Computed values

We ran rev-vdW-DF2 on the band of the bend of OH bonded to Si (mixed with the bend of CH bonded to two C and Ru; the 2nd highest in wavenumber of 3 such; one mode per cell) at the reacting site before the step O-Ru(C5H5)(CO)2* + H2O → O-Ru(OH)(CO)2* + CpH (earlier: RuCpEt(CO)2 binds at O-H and loses Et as C2H6) on SiO2(101) (α-cristobalite, 4.9 single silanols/nm²) (simulation cell of 1.6 nm²) (remark: not checked against measurements) and found that its infrared intensity (per cell, field normal to the surface) is 7.6 km/mol.